First-principles data

DFT (PBEsol) run on ordered Mg0.25Zn0.75Pd in P4/mmm, no. 123 finished: electronic DOS in a window of about ±0.4 eV centered on the Fermi energy = 0.240 states/eV per atom, arithmetic mean of the Voigt and Reuss shear moduli = 61.20 GPa, Hill-averaged Young's modulus = 161.5 GPa, elastic stiffness constant C11 = 219.3 GPa, elastic stiffness constant C12 = 106.3 GPa, elastic stiffness constant C13 = 129.3 GPa